Calculated properties

F6 In2 Si1 (Fm-3m) / SevenNet-0 (machine-learned potential) / longitudinal speed of sound in a polycrystal: 2.498 km/s / transverse speed of sound in a polycrystal: 0.816 km/s / elastic Debye temperature: 105.9 K